Simulation summary

Q: What does PBEsol + Landauer transport give for O solute at an asymmetric Σ75 (3 -4 0)/(2 -11 10) boundary (θ = 52.2°) in BCC Mo (energetically lowest configuration sampled, 1.34 solute atoms per square nanometre) (remark: the same calculation in r2SCAN missed its lab check on pure metals' clean boundaries)?
A: The RA_doped − RA_clean is 0.050 fΩ m², the area-specific resistance is 0.957 fΩ m², the average reflection probability R for electrons incident from the (3 -4 0) grain is 54.1 %, the average reflection probability R for electrons incident from the (2 -11 10) grain is 53.4 % and the area-normalised Landauer conductance, G/A is 0.5621 ×10¹⁵ S/m².

Task: estimate the r2SCAN+rVV10 result for ZrO₂:Lu (Pca2₁, 12.5% cation-site substitution, 3.12% of O sites vacant for charge balance) (stress-free, one Zr₂₈Lu₄O₆₂ SQS, monodomain, 1 = long axis, 3 = polarization direction with fluorite as the nonpolar reference) (remark: not checked against measurements).
Answer: C11 336 GPa, C22 387 GPa, C33 376 GPa, C23 133 GPa, C13 104 GPa and C12 143 GPa

Task: estimate the transition-state theory on r2SCAN+rVV10 result for the reaction Mo(PhEt)2 → Mo(PhEt)* + PhEt* (Mo(PhEt)2 = bis(ethylbenzene)molybdenum) at a full inhibitor layer of pyridine (bound by pyridine → C5H4N* + ½ H2; 4.5 per nm²) on pristine TiN(100) (supercell area 1.78 nm², p_gas = 10 Pa) (remark: not checked against measurements; from a constrained structure, not a true saddle; its electronic state is in doubt; with estimated vibrations).
Answer: log10 of the forward prefactor in s⁻¹ at 250 °C, with the adsorbed state as the initial state 12.8 and log10 of the first-order rate constant for reaction of the adsorbed species, in s⁻¹, at 250 °C -68.7

Q: What does r2SCAN+rVV10//rev-vdW-DF2 give for the surface reaction CH₂CCO_ads → CH₂C_ads + CO_ads over Rh(111) (remark: not checked against measurements; the slab's lower magnetic state isn't used)?
A: The reaction energy at infinite separation of the adsorbed species is -1.40 eV.